Calculated properties

- Ag2CdHgAs2S6 in P1, No. 1: DFT-LDA volume 20.6 Å³/atom